Compound  Space group  System  Method  Remark  Magnetic moment [μB per atom]
EuAu  Cmcm  -0.8% biaxial strain in the (001) plane  GGA-PBEsol  -  3.6
FeCoPd4Pt10  C2/m  -  HSE06 hybrid DFT  -  0.6
Pt2NiAgCo8  P2/m  +2% uniaxial strain along [010]  HISS  -  1.5
Ag2CoAu9  C2/m  -  mBEEF  -  0.2
americium tribromide (AmBr3)  P63/m  -  LDA+U  -  1.5
NbCu7  Fm-3m  -  vdW-DF2  doubtful: the run may have ended in a false, metastable or unconverged electronic or spin state  0.0
FeNi3Ag  Cmcm  -  GGA-PBEsol  -  0.9
Pb2Cr3As2O2  I-4m2  -  r2SCAN meta-GGA  -  0.4